| Compound | Case | Theory | Remark | Result |
|---|---|---|---|---|
| Al2O3 on InGa3Zn2O8 (both amorphous) | In atom (bonded to 5 O at 2.04 to 2.30 Å; 2.8 Å from the defect's centre; 2.4 Å into the amorphous InGa3Zn2O8 from the interface) at an O vacancy with added 2 H (charge +2; 0.9 Å into the amorphous InGa3Zn2O8 from the interface) in a stack | r²SCAN ΔSCF on HSE06 geometries | atoms' shifts narrowly missed their lab check; one small model of the interface; includes a wider rearrangement of the stack | In 3d core-level shift with respect to the mean binding energy in the interior of a-InGa3Zn2O8 without the defect 0.36 eV |
| one O atom filling a single Ni vacancy 1.7 Å beneath the Ni/Si-terminated (111) facet of NiSi | axes b < a < c, O relaxes off the site | rev-vdW-DF2 | this method missed its lab check on pure metals; metastable, as the impurity lies lower away from the site; reference state: a whole plane shifted sideways, so it may depend on the slab's size | segregation energy E_seg with respect to the same type of site at a depth of 4.0 Å (negative if this site is favoured) -1.05 eV |